DFT results

- PbCd₃Se₂Te₂ (Cm, No. 8), point defect P_Se (4-fold site), site fraction 1/8: N12 (remark: doubtful: it includes the strain energy of another functional's geometry) substitution energy 1.49 eV
- IrRh₃ (I4/mmm, No. 139), (100) face, 5.7 Å slab: r2SCAN+SOC surface energy 2.74 J/m²